Calculated properties

intermetallic MnFe₄Al [Pmma] | DFT (r2SCAN) | crystal density: 6.86 g/cm³ | energy above the lowest-energy combination of other phases: 47 meV atom⁻¹ | cohesive energy: 4.34 eV/atom | D(E_F): 0.57 per eV per atom
silver gold scandium oxide (AgAuSc₂O₄) [Pbcm] | r²SCAN+rVV10 | E_form: -2.51 eV/atom
intermetallic Th₃ZrNi₄ [Pmm2] | DFT (r2SCAN) | E_form: -0.38 eV/atom
Hf8Zr8C12F9 [P-3m1] | DFT (r2SCAN) | shear modulus G: 85 GPa | Young's modulus: 213 GPa
BaAgCuGeS₄ [I4̄] | r²SCAN+rVV10 | shear modulus G: 19 GPa | Young's modulus: 53 GPa
ZnUO4 [Cmmm] | r²SCANh | calculated direct band gap: 3.22 eV | crystal density: 8.18 g/cm³
HgFe2O4 [Fd-3m] | r²SCAN+U | bulk elastic modulus: 165 GPa
Al₂SbAs [Pmm2] | G0W0@r²SCAN (with r²SCAN's spin-orbit coupling added) | calculated direct bandgap E_g,dir (G0W0 with SOC): 1.43 eV | calculated offset of the smallest direct gap above the band gap in G0W0 with SOC: 0.00 eV
CsSc₈Ge₄N₃ [P4/mmm] | DFT (r2SCAN) | total magnetic moment per atom: 0.00 μB/atom
Sr16PbSn7O32 [P2/m] | r²SCANh | E_form: -2.58 eV/atom
thallium titanium oxide (Tl₂TiO₅) [Pbam] | DFT (r2SCAN) (remark: no self-trapped carrier was found) | electron self-trapping energy: 0.00 eV
HgV2O6 [P-1] | hybrid DFT (HSE06) | calculated direct band gap: 3.83 eV
LaNi3Ge3 [C2/m], (001) surface, no spin | DFT (r2SCAN) | WF: 4.84 eV
Be₃N₄Te [I4̄2m] | DFT (r2SCAN) | shear modulus G: 140 GPa | Young's modulus: 336 GPa
barium thorium oxide (BaThO₃) [R3c] | r²SCAN+rVV10 | total magnetic moment per atom: 0.00 μB/atom
rock salt LiBr | r²SCAN+rVV10 | crystal density: 3.58 g/cm³ | energy above the lowest-energy combination of other phases: -927 meV atom⁻¹ | cohesive energy: 3.29 eV/atom [experiment: density 3.47 g/cm³ (given as specific gravity), cohesive energy 148.7 kcal/mol]